## IrCo3Al4 [P4/mmm], neutral Co-on-Ir antisite, 32-atom cell
GGA-PBEsol results
remark: doubtful: the average over energy may be far from the value at the Fermi level itself, and can even change the other way
average DOS within approximately ±0.4 eV of the Fermi level: 0.446 states/eV per atom

## triclinic SnSi5C2Ge4 [P1]
GGA-PBEsol results
remark: doubtful: it relaxed to a cell whose proportions differ from the given one's by over 8%
average DOS within approximately ±0.4 eV of the Fermi level: 0.226 states/eV per atom

## Mn7VB8 [C2], close pair
SOGGA results
average DOS within approximately ±0.4 eV of the Fermi level: 0.690 states/eV per atom
spin polarisation of the electronic states near the Fermi level: 24.93 %
cell spin magnetic moment: 22.7 Bohr magnetons
largest atomic spin magnetic moment: 1.879 Bohr magnetons

## monoclinic MnCo2InN [P2/m]
LDA results
remark: not the ground state
average DOS within approximately ±0.4 eV of the Fermi level: 1.162 states/eV per atom
spin polarisation of the electronic states near the Fermi level: -24.53 %
largest atomic spin magnetic moment: 2.048 Bohr magnetons

## rhombohedral Sc8C3O [R-3m]
r²SCAN results
average DOS within approximately ±0.4 eV of the Fermi level: 0.595 states/eV per atom

## hexagonal Ti2RhPtGa2 [P-6m2]
r²SCAN results
average DOS within approximately ±0.4 eV of the Fermi level: 0.598 states/eV per atom

## Co3Ni3Cu [R3m]
r²SCAN results
average DOS within approximately ±0.4 eV of the Fermi level: 0.897 states/eV per atom
spin polarisation of the electronic states near the Fermi level: -68.36 %
largest atomic spin magnetic moment: 1.891 Bohr magnetons

## Ta6Mo6S11NSe12, sheet
r²SCAN results
average DOS within approximately ±0.4 eV of the Fermi level: 0.432 states/eV per atom

## ζ′-Au5Sn, Mo_Sn, 1 in every 4 substituted
optB86b-vdW results
average DOS within approximately ±0.4 eV of the Fermi level: 0.442 states/eV per atom

## cubic tungsten dinitride (WN2) [Fm-3m]
GGA-PBEsol results
average DOS within approximately ±0.4 eV of the Fermi level: 0.674 states/eV per atom

## 2H-vanadium diselenide
rVV10 results
remark: doubtful: the moment doesn't fit the electron count, so bands are partly filled on this k-mesh
average DOS within approximately ±0.4 eV of the Fermi level: 0.451 states/eV per atom
spin polarisation of the electronic states near the Fermi level: -36.27 %
largest atomic spin magnetic moment: 0.911 Bohr magnetons

## tetragonal YRhAu2 [P4/mmm]
LDA results
average DOS within approximately ±0.4 eV of the Fermi level: 0.188 states/eV per atom